DFT results

r2SCAN meta-GGA run on amorphous form of InGaZnO₄, O atom (bonded to 2 Ga and 1 Zn; 2.48 Å from the defect) at an O vacancy (charge +2; the missing O was bonded to 2 Ga and 1 Zn; nearest metals Ga at 1.6 Å, Zn at 1.9 Å, Zn at 2.5 Å, Ga at 2.8 Å and Zn at 3.1 Å) (remark: such values missed their lab check; a learned potential made the glass; includes a lasting rearrangement of the glass) finished: ¹⁷O C_Q = 4.23 MHz, asymmetry parameter of the nuclear quadrupole interaction = 0.88